crystal, system, functional, remark, result
gaseous Mo(tBu)F5, name: (tert-butyl)pentafluoromolybdenum, G0W0@ωB97X-D3(BJ)//ωB97X-D3(BJ), not checked against measurements, "electron binding energy of occupied level 7, numbered downward from the highest with degenerate levels taken together 14.4 eV; electron binding energy of occupied level 8, numbered downward from the highest with degenerate levels taken together 14.5 eV; electron binding energy of occupied level 9, numbered downward from the highest with degenerate levels taken together 14.9 eV; electron binding energy of occupied level 10, numbered downward from the highest with degenerate levels taken together 15.6 eV; electron binding energy of occupied level 11, numbered downward from the highest with degenerate levels taken together 15.9 eV; electron binding energy of occupied level 12, numbered downward from the highest with degenerate levels taken together 16.8 eV"
gaseous Ir(CO)3, name: tricarbonyliridium, G0W0@ωB97X-D3(BJ)//ωB97X-D3(BJ), not checked against measurements, "electron binding energy of occupied level 7, numbered downward from the highest with degenerate levels taken together 15.0 eV; electron binding energy of occupied level 8, numbered downward from the highest with degenerate levels taken together 16.1 eV; electron binding energy of occupied level 9, numbered downward from the highest with degenerate levels taken together 16.4 eV; electron binding energy of occupied level 10, numbered downward from the highest with degenerate levels taken together 16.7 eV; electron binding energy of occupied level 11, numbered downward from the highest with degenerate levels taken together 17.4 eV; electron binding energy of occupied level 12, numbered downward from the highest with degenerate levels taken together 19.3 eV"
gaseous ZrF4(PH3), name: tetrafluoro(phosphine)zirconium, G0W0@ωB97X-D3(BJ)//ωB97X-D3(BJ), not checked against measurements, "electron binding energy of occupied level 7, numbered downward from the highest with degenerate levels taken together 15.8 eV; electron binding energy of occupied level 8, numbered downward from the highest with degenerate levels taken together 22.4 eV; electron binding energy of occupied level 9, numbered downward from the highest with degenerate levels taken together 34.9 eV; electron binding energy of occupied level 10, numbered downward from the highest with degenerate levels taken together 35.9 eV; electron binding energy of occupied level 11, numbered downward from the highest with degenerate levels taken together 40.0 eV"
gaseous HfCl3(NH2), name: amidotrichlorohafnium, G0W0@ωB97X-D3(BJ)//ωB97X-D3(BJ), not checked against measurements, "electron binding energy of occupied level 7, numbered downward from the highest with degenerate levels taken together 13.6 eV; electron binding energy of occupied level 8, numbered downward from the highest with degenerate levels taken together 14.4 eV; electron binding energy of occupied level 9, numbered downward from the highest with degenerate levels taken together 17.2 eV; electron binding energy of occupied level 10, numbered downward from the highest with degenerate levels taken together 24.6 eV; electron binding energy of occupied level 11, numbered downward from the highest with degenerate levels taken together 26.7 eV"
gaseous Ru(C2H4)(CO)4, name: tetracarbonyl(ethylene)ruthenium, G0W0@ωB97X-D3(BJ)//ωB97X-D3(BJ), not checked against measurements, "electron binding energy of occupied level 7, numbered downward from the highest with degenerate levels taken together 14.6 eV; electron binding energy of occupied level 8, numbered downward from the highest with degenerate levels taken together 15.5 eV; electron binding energy of occupied level 9, numbered downward from the highest with degenerate levels taken together 15.7 eV; electron binding energy of occupied level 10, numbered downward from the highest with degenerate levels taken together 15.8 eV; electron binding energy of occupied level 11, numbered downward from the highest with degenerate levels taken together 16.0 eV; electron binding energy of occupied level 12, numbered downward from the highest with degenerate levels taken together 16.4 eV"
gaseous Nb(NEt2)3, name: tris(diethylamido)niobium, G0W0@ωB97X-D3(BJ)//ωB97X-D3(BJ), not checked against measurements, "electron binding energy of occupied level 7, numbered downward from the highest with degenerate levels taken together 10.7 eV; electron binding energy of occupied level 8, numbered downward from the highest with degenerate levels taken together 11.1 eV; electron binding energy of occupied level 9, numbered downward from the highest with degenerate levels taken together 11.7 eV; electron binding energy of occupied level 10, numbered downward from the highest with degenerate levels taken together 11.8 eV; electron binding energy of occupied level 11, numbered downward from the highest with degenerate levels taken together 12.2 eV; electron binding energy of occupied level 12, numbered downward from the highest with degenerate levels taken together 12.5 eV"
gaseous CFCl2I, name: dichlorofluoroiodomethane, G0W0@ωB97X-D3(BJ)//ωB97X-D3(BJ), -, "electron binding energy of occupied level 7, numbered downward from the highest with degenerate levels taken together 17.6 eV; electron binding energy of occupied level 8, numbered downward from the highest with degenerate levels taken together 18.1 eV"
gaseous CH2Br, name: bromomethyl radical, G0W0@ωB97X-D3(BJ)//ωB97X-D3(BJ), not checked against measurements, "electron binding energy of occupied level 7, numbered downward from the highest with degenerate levels taken together 16.0 eV; electron binding energy of occupied level 8, numbered downward from the highest with degenerate levels taken together 16.3 eV; electron binding energy of occupied level 9, numbered downward from the highest with degenerate levels taken together 20.8 eV; electron binding energy of occupied level 10, numbered downward from the highest with degenerate levels taken together 21.7 eV; electron binding energy of occupied level 11, numbered downward from the highest with degenerate levels taken together 25.9 eV"
gaseous HfF2(NMe2)2, name: bis(dimethylamido)difluorohafnium, G0W0@ωB97X-D3(BJ)//ωB97X-D3(BJ), not checked against measurements, "electron binding energy of occupied level 7, numbered downward from the highest with degenerate levels taken together 14.1 eV; electron binding energy of occupied level 8, numbered downward from the highest with degenerate levels taken together 14.4 eV; electron binding energy of occupied level 9, numbered downward from the highest with degenerate levels taken together 14.8 eV; electron binding energy of occupied level 10, numbered downward from the highest with degenerate levels taken together 15.4 eV; electron binding energy of occupied level 11, numbered downward from the highest with degenerate levels taken together 15.8 eV; electron binding energy of occupied level 12, numbered downward from the highest with degenerate levels taken together 16.2 eV"
gaseous RhO3, name: rhodium trioxide, G0W0@ωB97X-D3(BJ)//ωB97X-D3(BJ), not checked against measurements; spin-contaminated, "electron binding energy of occupied level 7, numbered downward from the highest with degenerate levels taken together 13.7 eV; electron binding energy of occupied level 8, numbered downward from the highest with degenerate levels taken together 14.5 eV; electron binding energy of occupied level 9, numbered downward from the highest with degenerate levels taken together 15.5 eV; electron binding energy of occupied level 10, numbered downward from the highest with degenerate levels taken together 15.9 eV; electron binding energy of occupied level 11, numbered downward from the highest with degenerate levels taken together 16.1 eV; electron binding energy of occupied level 12, numbered downward from the highest with degenerate levels taken together 16.4 eV"
gaseous InMe(NCO), name: (isocyanato)(methyl)indium, G0W0@ωB97X-D3(BJ)//ωB97X-D3(BJ), not checked against measurements, "electron binding energy of occupied level 7, numbered downward from the highest with degenerate levels taken together 14.9 eV; electron binding energy of occupied level 8, numbered downward from the highest with degenerate levels taken together 15.6 eV; electron binding energy of occupied level 9, numbered downward from the highest with degenerate levels taken together 15.8 eV; electron binding energy of occupied level 10, numbered downward from the highest with degenerate levels taken together 16.8 eV; electron binding energy of occupied level 11, numbered downward from the highest with degenerate levels taken together 22.3 eV; electron binding energy of occupied level 12, numbered downward from the highest with degenerate levels taken together 24.9 eV"
gaseous CCl2I, name: dichloroiodomethyl radical, G0W0@ωB97X-D3(BJ)//ωB97X-D3(BJ), not checked against measurements, "electron binding energy of occupied level 7, numbered downward from the highest with degenerate levels taken together 14.0 eV; electron binding energy of occupied level 8, numbered downward from the highest with degenerate levels taken together 15.0 eV; electron binding energy of occupied level 9, numbered downward from the highest with degenerate levels taken together 15.4 eV; electron binding energy of occupied level 10, numbered downward from the highest with degenerate levels taken together 16.1 eV; electron binding energy of occupied level 11, numbered downward from the highest with degenerate levels taken together 18.9 eV; electron binding energy of occupied level 12, numbered downward from the highest with degenerate levels taken together 19.5 eV"
gaseous Zn(OMe), name: methoxozinc, G0W0@ωB97X-D3(BJ)//ωB97X-D3(BJ), not checked against measurements, "electron binding energy of occupied level 7, numbered downward from the highest with degenerate levels taken together 14.9 eV; electron binding energy of occupied level 8, numbered downward from the highest with degenerate levels taken together 15.1 eV; electron binding energy of occupied level 9, numbered downward from the highest with degenerate levels taken together 17.4 eV; electron binding energy of occupied level 10, numbered downward from the highest with degenerate levels taken together 17.4 eV; electron binding energy of occupied level 11, numbered downward from the highest with degenerate levels taken together 21.6 eV; electron binding energy of occupied level 12, numbered downward from the highest with degenerate levels taken together 29.5 eV"
gaseous SiMe2(OSiMe3), name: dimethyl(trimethylsiloxo)silicon, G0W0@ωB97X-D3(BJ)//ωB97X-D3(BJ), not checked against measurements, "electron binding energy of occupied level 7, numbered downward from the highest with degenerate levels taken together 13.0 eV; electron binding energy of occupied level 8, numbered downward from the highest with degenerate levels taken together 13.7 eV; electron binding energy of occupied level 9, numbered downward from the highest with degenerate levels taken together 14.0 eV; electron binding energy of occupied level 10, numbered downward from the highest with degenerate levels taken together 14.4 eV; electron binding energy of occupied level 11, numbered downward from the highest with degenerate levels taken together 14.7 eV; electron binding energy of occupied level 12, numbered downward from the highest with degenerate levels taken together 15.0 eV"
gaseous SiCl2Br, name: bromodichlorosilyl radical, G0W0@ωB97X-D3(BJ)//ωB97X-D3(BJ), not checked against measurements, "electron binding energy of occupied level 7, numbered downward from the highest with degenerate levels taken together 13.8 eV; electron binding energy of occupied level 8, numbered downward from the highest with degenerate levels taken together 14.3 eV; electron binding energy of occupied level 9, numbered downward from the highest with degenerate levels taken together 14.7 eV; electron binding energy of occupied level 10, numbered downward from the highest with degenerate levels taken together 17.3 eV; electron binding energy of occupied level 11, numbered downward from the highest with degenerate levels taken together 17.8 eV; electron binding energy of occupied level 12, numbered downward from the highest with degenerate levels taken together 24.8 eV"
gaseous MnMe(CO)4, name: tetracarbonyl(methyl)manganese, G0W0@ωB97X-D3(BJ)//ωB97X-D3(BJ), not checked against measurements, "electron binding energy of occupied level 7, numbered downward from the highest with degenerate levels taken together 14.7 eV; electron binding energy of occupied level 8, numbered downward from the highest with degenerate levels taken together 14.8 eV; electron binding energy of occupied level 9, numbered downward from the highest with degenerate levels taken together 14.8 eV; electron binding energy of occupied level 10, numbered downward from the highest with degenerate levels taken together 15.7 eV; electron binding energy of occupied level 11, numbered downward from the highest with degenerate levels taken together 16.1 eV; electron binding energy of occupied level 12, numbered downward from the highest with degenerate levels taken together 16.4 eV"
gaseous BMe2(NEt2), name: (diethylamino)dimethylborane, G0W0@ωB97X-D3(BJ)//ωB97X-D3(BJ), -, "electron binding energy of occupied level 7, numbered downward from the highest with degenerate levels taken together 13.3 eV; electron binding energy of occupied level 8, numbered downward from the highest with degenerate levels taken together 13.9 eV; electron binding energy of occupied level 9, numbered downward from the highest with degenerate levels taken together 14.3 eV; electron binding energy of occupied level 10, numbered downward from the highest with degenerate levels taken together 14.3 eV; electron binding energy of occupied level 11, numbered downward from the highest with degenerate levels taken together 15.1 eV; electron binding energy of occupied level 12, numbered downward from the highest with degenerate levels taken together 16.1 eV"
gaseous Ru(NH2)2, name: diamidoruthenium, G0W0@ωB97X-D3(BJ)//ωB97X-D3(BJ), not checked against measurements; a ground state's spin is unsure, "electron binding energy of occupied level 7, numbered downward from the highest with degenerate levels taken together 9.7 eV; electron binding energy of occupied level 8, numbered downward from the highest with degenerate levels taken together 10.1 eV; electron binding energy of occupied level 9, numbered downward from the highest with degenerate levels taken together 10.5 eV; electron binding energy of occupied level 10, numbered downward from the highest with degenerate levels taken together 12.9 eV; electron binding energy of occupied level 11, numbered downward from the highest with degenerate levels taken together 13.7 eV; electron binding energy of occupied level 12, numbered downward from the highest with degenerate levels taken together 14.1 eV"
gaseous MoO(OH)2, name: dihydroxooxomolybdenum, G0W0@ωB97X-D3(BJ)//ωB97X-D3(BJ), not checked against measurements; a ground state's spin is unsure, "electron binding energy of occupied level 7, numbered downward from the highest with degenerate levels taken together 13.1 eV; electron binding energy of occupied level 8, numbered downward from the highest with degenerate levels taken together 13.5 eV; electron binding energy of occupied level 9, numbered downward from the highest with degenerate levels taken together 13.9 eV; electron binding energy of occupied level 10, numbered downward from the highest with degenerate levels taken together 14.2 eV; electron binding energy of occupied level 11, numbered downward from the highest with degenerate levels taken together 17.1 eV; electron binding energy of occupied level 12, numbered downward from the highest with degenerate levels taken together 17.4 eV"
gaseous Si(NMe2)2(OH), name: bis(dimethylamido)(hydroxo)silicon, G0W0@ωB97X-D3(BJ)//ωB97X-D3(BJ), not checked against measurements, "electron binding energy of occupied level 7, numbered downward from the highest with degenerate levels taken together 12.9 eV; electron binding energy of occupied level 8, numbered downward from the highest with degenerate levels taken together 13.1 eV; electron binding energy of occupied level 9, numbered downward from the highest with degenerate levels taken together 13.8 eV; electron binding energy of occupied level 10, numbered downward from the highest with degenerate levels taken together 13.8 eV; electron binding energy of occupied level 11, numbered downward from the highest with degenerate levels taken together 14.1 eV; electron binding energy of occupied level 12, numbered downward from the highest with degenerate levels taken together 15.1 eV"
gaseous Cu(nacnac)(PF3), "name: (N,N'-dimethyl-2,4-pentanediiminato)(trifluorophosphine)copper", G0W0@ωB97X-D3(BJ)//ωB97X-D3(BJ), not checked against measurements, "electron binding energy of occupied level 7, numbered downward from the highest with degenerate levels taken together 10.4 eV; electron binding energy of occupied level 8, numbered downward from the highest with degenerate levels taken together 11.0 eV; electron binding energy of occupied level 9, numbered downward from the highest with degenerate levels taken together 11.3 eV; electron binding energy of occupied level 10, numbered downward from the highest with degenerate levels taken together 11.4 eV; electron binding energy of occupied level 11, numbered downward from the highest with degenerate levels taken together 12.6 eV; electron binding energy of occupied level 12, numbered downward from the highest with degenerate levels taken together 12.7 eV"
gaseous Zr(O)H2, name: dihydridooxozirconium, G0W0@ωB97X-D3(BJ)//ωB97X-D3(BJ), not checked against measurements, "electron binding energy of occupied level 7, numbered downward from the highest with degenerate levels taken together 38.3 eV"
gaseous PdMe2(PMe3), name: dimethyl(trimethylphosphine)palladium, G0W0@ωB97X-D3(BJ)//ωB97X-D3(BJ), not checked against measurements, "electron binding energy of occupied level 7, numbered downward from the highest with degenerate levels taken together 12.3 eV; electron binding energy of occupied level 8, numbered downward from the highest with degenerate levels taken together 12.6 eV; electron binding energy of occupied level 9, numbered downward from the highest with degenerate levels taken together 13.5 eV; electron binding energy of occupied level 10, numbered downward from the highest with degenerate levels taken together 14.1 eV; electron binding energy of occupied level 11, numbered downward from the highest with degenerate levels taken together 14.6 eV; electron binding energy of occupied level 12, numbered downward from the highest with degenerate levels taken together 15.3 eV"
gaseous SeCl(NEt2), name: chloro(diethylamido)selenium, G0W0@ωB97X-D3(BJ)//ωB97X-D3(BJ), -, "electron binding energy of occupied level 7, numbered downward from the highest with degenerate levels taken together 12.8 eV; electron binding energy of occupied level 8, numbered downward from the highest with degenerate levels taken together 13.4 eV; electron binding energy of occupied level 9, numbered downward from the highest with degenerate levels taken together 13.6 eV; electron binding energy of occupied level 10, numbered downward from the highest with degenerate levels taken together 14.5 eV; electron binding energy of occupied level 11, numbered downward from the highest with degenerate levels taken together 15.1 eV; electron binding energy of occupied level 12, numbered downward from the highest with degenerate levels taken together 15.6 eV"
gaseous HfCp2(OMe)2, name: bis(cyclopentadienyl)dimethoxohafnium, G0W0@ωB97X-D3(BJ)//ωB97X-D3(BJ), not checked against measurements, "electron binding energy of occupied level 7, numbered downward from the highest with degenerate levels taken together 13.1 eV; electron binding energy of occupied level 8, numbered downward from the highest with degenerate levels taken together 13.6 eV; electron binding energy of occupied level 9, numbered downward from the highest with degenerate levels taken together 13.7 eV; electron binding energy of occupied level 10, numbered downward from the highest with degenerate levels taken together 14.4 eV; electron binding energy of occupied level 11, numbered downward from the highest with degenerate levels taken together 14.6 eV; electron binding energy of occupied level 12, numbered downward from the highest with degenerate levels taken together 14.9 eV"
gaseous PdCp(OH), name: (cyclopentadienyl)(hydroxo)palladium, G0W0@ωB97X-D3(BJ)//ωB97X-D3(BJ), not checked against measurements; a ground state's spin is unsure, "electron binding energy of occupied level 7, numbered downward from the highest with degenerate levels taken together 10.0 eV; electron binding energy of occupied level 8, numbered downward from the highest with degenerate levels taken together 10.4 eV; electron binding energy of occupied level 9, numbered downward from the highest with degenerate levels taken together 10.7 eV; electron binding energy of occupied level 10, numbered downward from the highest with degenerate levels taken together 10.9 eV; electron binding energy of occupied level 11, numbered downward from the highest with degenerate levels taken together 11.1 eV; electron binding energy of occupied level 12, numbered downward from the highest with degenerate levels taken together 12.5 eV"
gaseous TaO(OMe)3, name: trimethoxooxotantalum, G0W0@ωB97X-D3(BJ)//ωB97X-D3(BJ), not checked against measurements, "electron binding energy of occupied level 7, numbered downward from the highest with degenerate levels taken together 16.0 eV; electron binding energy of occupied level 8, numbered downward from the highest with degenerate levels taken together 22.3 eV; electron binding energy of occupied level 9, numbered downward from the highest with degenerate levels taken together 26.1 eV; electron binding energy of occupied level 10, numbered downward from the highest with degenerate levels taken together 30.6 eV"
gaseous CoF, name: cobalt monofluoride, G0W0@ωB97X-D3(BJ)//ωB97X-D3(BJ), not checked against measurements; a ground state's spin is unsure; spin-contaminated, "electron binding energy of occupied level 7, numbered downward from the highest with degenerate levels taken together 13.5 eV; electron binding energy of occupied level 8, numbered downward from the highest with degenerate levels taken together 13.6 eV; electron binding energy of occupied level 9, numbered downward from the highest with degenerate levels taken together 14.3 eV; electron binding energy of occupied level 10, numbered downward from the highest with degenerate levels taken together 33.8 eV"
gaseous NbCl5(CO), name: carbonylpentachloroniobium, G0W0@ωB97X-D3(BJ)//ωB97X-D3(BJ), not checked against measurements, "electron binding energy of occupied level 7, numbered downward from the highest with degenerate levels taken together 13.9 eV; electron binding energy of occupied level 8, numbered downward from the highest with degenerate levels taken together 14.3 eV; electron binding energy of occupied level 9, numbered downward from the highest with degenerate levels taken together 16.9 eV; electron binding energy of occupied level 10, numbered downward from the highest with degenerate levels taken together 18.0 eV; electron binding energy of occupied level 11, numbered downward from the highest with degenerate levels taken together 20.8 eV; electron binding energy of occupied level 12, numbered downward from the highest with degenerate levels taken together 24.8 eV"
gaseous TiF4(OMe2), name: (dimethyl ether)tetrafluorotitanium, G0W0@ωB97X-D3(BJ)//ωB97X-D3(BJ), not checked against measurements, "electron binding energy of occupied level 7, numbered downward from the highest with degenerate levels taken together 15.0 eV; electron binding energy of occupied level 8, numbered downward from the highest with degenerate levels taken together 15.3 eV; electron binding energy of occupied level 9, numbered downward from the highest with degenerate levels taken together 15.7 eV; electron binding energy of occupied level 10, numbered downward from the highest with degenerate levels taken together 16.1 eV; electron binding energy of occupied level 11, numbered downward from the highest with degenerate levels taken together 17.6 eV; electron binding energy of occupied level 12, numbered downward from the highest with degenerate levels taken together 17.6 eV"
gaseous GeH(CF3), name: hydrido(trifluoromethyl)germanium, G0W0@ωB97X-D3(BJ)//ωB97X-D3(BJ), -, "electron binding energy of occupied level 7, numbered downward from the highest with degenerate levels taken together 19.7 eV; electron binding energy of occupied level 8, numbered downward from the highest with degenerate levels taken together 19.8 eV"
gaseous FeCl3, name: iron trichloride, G0W0@ωB97X-D3(BJ)//ωB97X-D3(BJ), not checked against measurements, "electron binding energy of occupied level 7, numbered downward from the highest with degenerate levels taken together 13.0 eV; electron binding energy of occupied level 8, numbered downward from the highest with degenerate levels taken together 13.4 eV; electron binding energy of occupied level 9, numbered downward from the highest with degenerate levels taken together 13.5 eV; electron binding energy of occupied level 10, numbered downward from the highest with degenerate levels taken together 14.4 eV; electron binding energy of occupied level 11, numbered downward from the highest with degenerate levels taken together 14.5 eV; electron binding energy of occupied level 12, numbered downward from the highest with degenerate levels taken together 16.9 eV"